{"compound": "HfO2", "space_group": "Pca21", "system": "Y on the Hf site, charge +1, spin 1, about C1 symmetry, nucleus: O with 2 Hf at 2.02 to 2.12 Å and 1 Y at 2.41 Å, 2.33 Å from the atom with the most spin", "method": "r²SCAN on HSE06 geometries", "remark": "a lower, rearranged state exists; the defect's images may have set the spin's place; the electron may be partly the host's own", "¹⁷O nuclear quadrupole coupling e²Qq/h [MHz]": -5.78, "Voronoi spin population of the atom [electrons]": 0.369}
{"compound": "sapphire (Al2O3)", "system": "Co on the Al site, charge +1, spin 1/2, about C3 symmetry, nucleus: O with 1 Co at 1.86 Å and 3 Al at 1.88 to 2.04 Å, 1.86 Å from the atom with the most spin, mean of 3 alike", "method": "r²SCAN on HSE06 geometries", "¹⁷O nuclear quadrupole coupling e²Qq/h [MHz]": -5.54, "Voronoi spin population of the atom [electrons]": 0.033}